Simulation summary

Crystal; Symmetry; Method; Result
Mg1 Rh1 V1; No. 139; r²SCAN; "plasma frequency 2.89 eV; rms Fermi velocity 3.50 ×10⁵ m/s; resistivity times mean free path 25.4 ×10⁻¹⁶ Ω m²; lowest plasma frequency 1.55 eV; highest plasma frequency 3.37 eV; resistivity times mean free path along best axis 19.7 ×10⁻¹⁶ Ω m²"
Ir5 Rh7; No. 65; r²SCAN; "plasma frequency 8.02 eV; rms Fermi velocity 5.57 ×10⁵ m/s; resistivity times mean free path 4.52 ×10⁻¹⁶ Ω m²; lowest plasma frequency 7.80 eV; highest plasma frequency 8.20 eV; resistivity times mean free path along best axis 4.35 ×10⁻¹⁶ Ω m²"
Sn2 Te1 Ti8; No. 12; r²SCAN; "plasma frequency 1.02 eV; rms Fermi velocity 1.18 ×10⁵ m/s; resistivity times mean free path 64.1 ×10⁻¹⁶ Ω m²; lowest plasma frequency 0.92 eV; highest plasma frequency 1.12 eV; resistivity times mean free path along best axis 52.5 ×10⁻¹⁶ Ω m²"
Ag3 Sc2 Sn3; No. 47; r²SCAN; "plasma frequency 4.00 eV; rms Fermi velocity 6.10 ×10⁵ m/s; resistivity times mean free path 20.9 ×10⁻¹⁶ Ω m²; lowest plasma frequency 3.73 eV; highest plasma frequency 4.20 eV; resistivity times mean free path along best axis 18.6 ×10⁻¹⁶ Ω m²"
Co1 Si3 Y1; No. 107; r²SCAN; "plasma frequency 4.03 eV; rms Fermi velocity 5.86 ×10⁵ m/s; resistivity times mean free path 19.0 ×10⁻¹⁶ Ω m²; lowest plasma frequency 3.60 eV; highest plasma frequency 4.22 eV; resistivity times mean free path along best axis 19.0 ×10⁻¹⁶ Ω m²"
Cr5 Mo1; No. 65; r²SCAN; "plasma frequency 3.27 eV; rms Fermi velocity 5.38 ×10⁵ m/s; resistivity times mean free path 25.6 ×10⁻¹⁶ Ω m²; lowest plasma frequency 2.56 eV; highest plasma frequency 3.67 eV; resistivity times mean free path along best axis 20.1 ×10⁻¹⁶ Ω m²"
Cu1 Mg1 Pd1 Rh1; No. 216; r²SCAN; "plasma frequency 4.93 eV; rms Fermi velocity 4.00 ×10⁵ m/s; resistivity times mean free path 8.80 ×10⁻¹⁶ Ω m²"
Al4 Fe1 Rh3; No. 123; r²SCAN; "plasma frequency 3.87 eV; rms Fermi velocity 7.25 ×10⁵ m/s; resistivity times mean free path 25.7 ×10⁻¹⁶ Ω m²; lowest plasma frequency 3.82 eV; highest plasma frequency 3.89 eV; resistivity times mean free path along best axis 24.0 ×10⁻¹⁶ Ω m²"